ordered Ba0.25Sr0.75NiSi in I4mm, pressure: 1 GPa | HSEsol+SOC | density of states within about 0.4 eV of the Fermi energy 0.495 states/eV per atom
Ga4GeBi2Se in I-42m | SevenNet-0 (machine-learned potential) | lowest ω_opt(Γ) (< 0 if imaginary) 48.26 1/cm